Within DFT (PBEsol), KTlInBr3 (Imm2) is found to have a mean electronic relative permittivity of 4.628 and a long-wavelength refractive index (mean over directions) of 2.151.

CaAs2O6 (P-31m) was studied in DFT (PBEsol), where its mean electronic relative permittivity equals 3.632, its long-wavelength refractive index (mean over directions) equals 1.906 and its birefringence (extraordinary less ordinary index) equals -0.195. Experimentally, it has a refractive index of 1.635 (at 589 nm, greatest principal value).

Mg2AgInSe4 (I-42m) was studied in DFT (PBEsol) (remark: doubtful), where its mean electronic relative permittivity equals 6.709, its mean lattice thermal conductivity at 300 K equals 2.281 W/(m K), its lattice thermal conductivity across the c axis at 300 K equals 2.393 W/(m K), its lattice thermal conductivity along the c axis at 300 K equals 2.057 W/(m K), its mean lattice thermal conductivity at 300 K with a single isotope of each element equals 2.304 W/(m K) and its long-wavelength refractive index (mean over directions) equals 2.590.

Within r²SCAN+D3(BJ)-ATM, Ba3In2O6 (I4/mmm) ((110) in-plane biaxial strain of +1%) is found to have a mean electronic relative permittivity of 4.233 and a long-wavelength refractive index (mean over directions) of 2.057.

Within DFT (PBEsol), Li4AgAu3O4 (C2/m) (remark: doubtful) is found to have a mean electronic relative permittivity of 8.742 and a long-wavelength refractive index (mean over directions) of 2.957.

Within DFT (PBEsol), Li3YSc2S3Te3 (P31m) is found to have a mean electronic relative permittivity of 7.580 and a long-wavelength refractive index (mean over directions) of 2.753.

K2CdSnCl6 (R-3) was studied in DFT (PBEsol), where its mean electronic relative permittivity equals 3.722 and its long-wavelength refractive index (mean over directions) equals 1.929.

KC4N3 (P-1) was studied in DFT (PBEsol), where its mean electronic relative permittivity equals 2.325 and its long-wavelength refractive index (mean over directions) equals 1.525.